Crystal & Space group & Functional & Result \\
\hline
RbInGa2Cl8 & P-3 & r2SCAN+rVV10 & mean Bader basin volume (Rb) 29.8 Å³; mean Bader basin volume (In) 32.7 Å³; mean Bader basin volume (Ga) 10.9 Å³; mean Bader basin volume (Cl) 32.8 Å³ \\
monoclinic C$_{2}$H$_{12}$MoN$_{6}$O$_{4}$ & P2$_{1}$/m & r2SCAN+rVV10 & mean Bader basin volume (Mo) 11.5 Å³; mean Bader basin volume (C) 4.3 Å³; mean Bader basin volume (O) 18.1 Å³; mean Bader basin volume (N) 16.6 Å³; mean Bader basin volume (H) 2.6 Å³ \\